formula	space group	system	functional	remark	result
wurtsalt ZrZnN₂	-	Zn on the N site, 1c: 2/3, 1/3, 0.19, μi fixed by equilibrium with the host's decomposition phases	r2SCAN with HSE06 band edges	-	formation energy E_f of the defect with charge +3 for a Fermi level at the top of the valence band -2.54 eV; formation energy E_f of the defect with charge +2 for a Fermi level at the top of the valence band 0.14 eV; formation energy E_f of the defect with charge 0 for a Fermi level at the top of the valence band 4.80 eV; formation energy E_f of the defect with charge -1 for a Fermi level at the top of the valence band 7.27 eV; formation energy E_f of the defect with charge -2 for a Fermi level at the top of the valence band 9.87 eV
ScCuSrS₃	Cmcm	Dy on the Sr site	HSE	4f levels left out	trap level Et − Ev (+1/0) 1.85 eV; trap depth Ec − Et (+1/0) 0.04 eV
HfP₂	Pnma	Hf and P on each other's sites, charge: 0	r²SCAN	-	E_f (close antisite pair) 3.45 eV
Ni2Sc2O7	Fd-3m	Sc on Ni's site	r2SCAN with HSE06 band edges	further charges may be stable	no. of unpaired electrons for defect charge 0 1; no. of unpaired electrons for defect charge -1 0.00
AgSrAsO₄	Cmcm	Si on the As site	r2SCAN with HSE06 band edges	further charges may be stable	no. of unpaired electrons for defect charge 0 1; no. of unpaired electrons for defect charge -1 0.00
Nb4VS8	P63/mmc	(0001) surface, ending in half a plane of V over 4 S	r²SCAN	-	WF 4.3 eV
rock-salt PbTe	Fm-3m	(111) surface, ending in half a plane of Te over Pb	r2SCAN+rVV10	-	direction-averaged surface stress (tensile positive) 0.3 N/m
GaTe0.25S0.75	P63/mmc	random alloy	r2SCAN+rVV10	-	mixing energy 28.4 meV atom⁻¹; alloy interaction parameter 0.303 eV per shared site; crystal density 4.32 g/cm^3; excess volume relative to Vegard's law 2.3 %
Pt₂YB (0001) surface	P6₂22	YPt₂-terminated, with B beneath and, on the other side, B-terminated, with YPt₂ beneath	r²SCAN	-	average surface energy of the two slab faces 1.86 J/m²; isotropic part of the mean tensile surface stress 0.7 N/m
RuFeO₄ (001) surface	P2₁/c	O-terminated, with O and FeRu beneath	r²SCAN	-	Ru magnetic moment (topmost sites, within atomic spheres) 1.04 μB; Fe magnetic moment (topmost sites, within atomic spheres) 3.41 μB
Te₂SO₇	Pmn2₁	Cl on the O site, Wyckoff position 4b at (0.24, 0.91, 0.87)	HSE	further charges may be stable	trap level Et − Ev (+1/−1) 3.25 eV; trap depth Ec − Et (+1/−1) 1.71 eV
6H-perovskite Ir₂YBa₃O₉ (101̄1) surface	-	BaO-terminated, with Ba₂O₆ beneath	r²SCAN	-	WF 3.0 eV
AlN	-	Si–vacancy complex (Si_Al–V_N)	r²SCAN	Si_Al–v_N(-4) may not be converged	trap level Et − Ev (−3/−4) 5.01 eV
SrB₂O₄	Pbcn	self-trapped electron	r²SCAN	-	E_trap 0.53 eV; trap level below the conduction band edge 2.87 eV; energy cost of the lattice distortion 2.34 eV; migration barrier 0.53 eV
LuYO₄	Cm	-	r²SCAN	-	formation enthalpy -3.2 eV per atom
ScInB₂O₆ (101̄7) surface	R3̄	terminated by half a layer of InO₂, with BO beneath, from the bulk band edges	r²SCAN	-	electron affinity 2.6 eV
bixbyite In₂O₃	Ia3̄	C–Hf complex (C_O–Hf_In)	HSE	C_O–Hf_In(+2) has rearranged away from the named sites	binding energy Eb (energy released on pairing) for C_O[+2] + Hf_In[+1] + e⁻ -> (C_O-Hf_In)[+2] -0.49 eV
α-Al2O3	R-3c	interstitial Cu	r2SCAN with HSE06 band edges	-	PL band width W(300 K) for electron capture by the +2 state 0.86 eV
ZnCdGe₂P₄	I4̄	vanadium on the Zn site	r2SCAN with HSE06 band edges	further charges may be stable	PL band width W(300 K) for electron capture by the +1 state 0.24 eV
K2NiF4-type Ca2SiO4	I4/mmm	O vacancy, site 4c at 0 0.5 0	DD-RSH-CAM	further charges may be stable	trap level Et − Ev (+2/+1) 4.57 eV; trap depth Ec − Et (+2/+1) 3.35 eV; trap level Et − Ev (+1/0) 4.90 eV; trap depth Ec − Et (+1/0) 3.03 eV
GaN	-	In–F complex (In_Ga–Fᵢ)	HSE	In_Ga–F_i(+1) is lower with its parts further apart; In_Ga–F_i can rearrange into a lower defect; the host may rearrange around In_Ga–F_i(+1)	magnetic moment (q = +1) 0 μB
Co₂Ta₄C	Fd3̄m	neutral vacancy on the C sublattice, C-rich growth conditions	r²SCAN	-	energy of formation 2.8 eV
β-Si₃N₄	-	vanadium diffusing interstitially, q = +2, unpaired electrons: 3	HSE	-	Em along [0 0 1] 0.99 eV
LiCaUF8	I-4	(112) surface, ending in F over F and F	r2SCAN+U	-	average surface energy of the two slab faces 0.43 J/m²; isotropic part of the mean tensile surface stress 0.3 N/m
Ti₃SiC₂ (101̄0) surface	P6₃/mmc	terminated by half a layer of TiSi, with TiC beneath	r²SCAN	-	direction-averaged surface stress (tensile positive) 0.9 N/m
In₃ZnSr₄ (001) surface	P4/mmm	terminated by half a layer of Zn, with Sr beneath	r²SCAN	-	direction-averaged surface stress (tensile positive) -0.2 N/m
Sc₈C₃N	R3̄m	-	r²SCAN	-	shortest Sc–N distance 2.26 Å; shortest Sc–C distance 2.27 Å
Na2MgCl4	Pbam	(010) surface, ending in Cl over Na	r²SCAN	-	surface formation energy 0.3 J/m²
Ir2S3	Pbcn	neutral S vacancy, site 4c at 0 0.55 0.25, S-rich	r²SCAN	-	formation energy before geometry optimization 3.39 eV; total magnetic moment change ΔM 0.0 μB
cubic ZrOS (210) surface	-	O-terminated, with O and S beneath, from the bulk band edges	HSE	-	electron affinity 3.6 eV
Lu₄Ba₃O₉	R3	F on the O site, Wyckoff position 9b at (0.0, 0.54, 0.58)	HSE	-	luminescence band width at 300 K for capture of a hole by the defect with charge 0 0.51 eV
PdEuKO₃ (001) surface	C2/m	K-terminated, with O beneath	r²SCAN	-	Eu magnetic moment (topmost sites, within atomic spheres) 6.06 μB